Computed values

a freestanding (-111)-oriented monoclinic HfO2 (P21/c) thin film with a thickness of 6 cation layers (gadolinium doping in the second cation plane, 2 Gd in place of Hf plus 1 O vacancy per 44 Å², bare surfaces) was studied in r2SCAN+rVV10 (remark: not checked against measurements), where its mean Gd ECoN equals 7.05, its average Gd–ligand distance in the first coordination shell equals 2.319 angstrom, its mean QTAIM charge of Gd equals 2.12 e, its nearest-neighbor Gd–Gd distance equals 3.68 angstrom, its distance from the O vacancy to the nearest Gd atom equals 3.44 angstrom and its average bond vector change in regions remote from the dopants equals 0.06 angstrom.